zinc tin nitride [P3m1, no. 156] | r²SCAN | density: 7.22 g/cm³ | energy above competing phases: 134 meV/atom | cohesive energy: 3.51 eV/atom